At the r2SCAN level, interstitial Cl in Ta2C (space group P-3m1) (another low site, Cl takes a site of C and pushes that atom out, Cl next to 6 Ta, host C displaced off the lattice sites, 0.01 Å from the nearest ideal C site) shows a shortest Cl-Ta distance of 2.34 Å.